Simulation summary

Within HSE06 on r2SCAN+rVV10 geometries, (Sc, V):ZrO2, antipolar orthorhombic Pbca, Sc/(all cations) = 6.25%, V/(all cations) = 6.25% (stress-free, one quasi-random Zr28Sc2V2O64 cell) (remark: not checked against measurements) is found to have a ΔE_HOMO relative to the polar Pca2_1 phase, aligned at the anions of -0.05 eV and a lowest unoccupied level relative to that of the polar Pca21 phase, aligned at the anions of -0.21 eV.
Within HSE06 on r2SCAN+rVV10 geometries, non-polar orthorhombic (Pbcn) Hf0.5Zr0.5O2 with Ba on 6.25% of the cation sites and Ta on 12.5% of the cation sites (stress-free, one quasi-random Hf13Zr13Ta4Ba2O64 cell) (remark: not checked against measurements) is found to have a ΔE_HOMO relative to the polar Pca2_1 phase, aligned at the anions of -0.58 eV and a lowest unoccupied level relative to that of the polar Pca21 phase, aligned at the anions of 0.09 eV.
P42/nmc tetragonal Hf0.5Zr0.5O2 containing 6.25% strontium and 12.5% niobium on the metal sites (stress-free, one quasi-random Hf13Zr13Nb4Sr2O64 cell) was studied in HSE06 on r2SCAN+rVV10 geometries (remark: not checked against measurements; the tetragonal cell is distorted, and is tetragonal only on average), where its ΔE_HOMO relative to the polar Pca2_1 phase, aligned at the anions equals -0.02 eV and its lowest unoccupied level relative to that of the polar Pca21 phase, aligned at the anions equals 0.23 eV.